First-principles data

crystal  space group  case  functional  V/N [Å³/atom]
Ti4AlSiC2  #6  pressurized to 20 GPa  GGA-PBE  12.1
InAgO  #67  -  GGA-PBEsol  17.9
ordered Cd0.2Zn0.8Te  #119  -0.5% strain applied along the [001] axis  PET-OMAD-S (machine-learned potential)  29.1
SrBaZr2O6  #123  -  AM05  14.4